DFT results

| Compound | Space group | System | Theory | Result |
|---|---|---|---|---|
| Pt5InSi | P4/mmm | - | TM | density of states N(E) averaged over approximately EF ± 0.2 eV 0.445 states/eV per atom |
| Cu2SiS2Te | Imm2 | at a pressure of 4 GPa | PBEsol | V/N 18.7 Å³/atom |